First-principles data

## monoclinic ZrO2 (space group P21/c), La on Zr's site next to Ti on Zr's site, charge 0, spin 1/2, about C1 symmetry, nucleus: La with 7 O at 2.24 to 2.50 Å, part of the defect, 4.49 Å from the atom with the most spin
DD-PBE0 on HSE06 geometries results
remark: a lower, rearranged state exists
net unpaired spin inside the atomic Voronoi polyhedron: 0.009 electrons

## As1 Ga1, Si replacing Ga paired with N replacing As, charge 0, spin 1/2, about Cs symmetry, nucleus: Ga with 1 N at 2.16 Å and 3 As at 2.50 to 2.51 Å, 3.34 Å from the atom with the most spin, mean of 2 alike
DD-PBE0 on HSE06 geometries results
remark: this charge is never the stable one; probably depends on the cell's size
net unpaired spin inside the atomic Voronoi polyhedron: 0.065 electrons

## cubic C (space group Fd-3m), substitutional Sn impurity paired with a substitutional Al impurity, charge 0, spin 1/2, about Cs symmetry, nucleus: Sn with 6 C at 1.95 to 2.42 Å and 1 Al at 2.32 Å, part of the defect, 2.13 Å from the atom with the most spin
DD-PBE0 on HSE06 geometries results
net unpaired spin inside the atomic Voronoi polyhedron: 0.020 electrons

## α-quartz SiO2, Ga replacing Si paired with Al replacing Si, charge -1, spin 1/2, about C1 symmetry, nucleus: Si with 4 O at 1.58 to 1.63 Å, 3.67 Å from the atom with the most spin
r2SCAN on HSE06 geometries results
net unpaired spin inside the atomic Voronoi polyhedron: 0.000 electrons

## HfZrO4 (space group Pc), Al on Hf's site next to Al on Zr's site, polar orthorhombic phase, Hf and Zr in alternate (001) planes, charge -1, spin 1/2, about C1 symmetry, nucleus: Hf with 7 O at 2.00 to 2.42 Å, 2.42 Å from the atom with the most spin
DFT-HSE06 results
remark: this charge is never the stable one
net unpaired spin inside the atomic Voronoi polyhedron: -0.008 electrons
integrated d spin density inside the atomic PAW sphere: -0.007 electrons

## m-HfO2, Cu at an interstitial site paired with Si replacing Hf, charge +2, spin 1/2, about C1 symmetry, nucleus: Hf with 7 O at 2.08 to 2.21 Å and 1 Cu at 2.74 Å, 2.74 Å from the atom with the most spin
DD-PBE0 on HSE06 geometries results
net unpaired spin inside the atomic Voronoi polyhedron: -0.004 electrons

## beta-Si3N4, Rh at an interstitial site, charge 0, spin 1/2, about C1 symmetry, nucleus: Si with 4 N at 1.74 to 1.76 Å, 2.52 Å from the atom with the most spin
DFT-HSE06 results
net unpaired spin inside the atomic Voronoi polyhedron: -0.007 electrons
atomic s spin population ρs (PAW sphere): -0.001 electrons
p-orbital spin population in the atom's PAW sphere: -0.002 electrons
integrated d spin density inside the atomic PAW sphere: -0.001 electrons

## Si, substitutional Bi impurity paired with a substitutional Au impurity, charge +1, spin 3/2, about C3v symmetry, nucleus: Si with 3 Si at 2.34 Å and 1 Bi at 2.62 Å, 4.41 Å from the atom with the most spin, mean of 3 alike
DD-PBE0 on HSE06 geometries results
remark: the ground state is unsure
net unpaired spin inside the atomic Voronoi polyhedron: 0.060 electrons